Calculated properties

[GGA-PBEsol] AgCu₂F₄ (space group P-42m), at 1 gigapascals: D(E) averaged from about 0.2 eV below to about 0.2 eV above EF = 0.752 states/eV per atom, DOS spin polarization near EF = -98.47 %, maximum local spin moment = 0.404 μB
[optB88-vdW] AgCuCoSn (space group Pmmm), +4.5% shear strain between [010] and [100]: D(E) averaged from about 0.2 eV below to about 0.2 eV above EF = 0.727 states/eV per atom, mean Fermi speed = 3.293 10⁵ m/s, strain energy = 7.917 meV atom⁻¹, shear stress τ = 3.656 GPa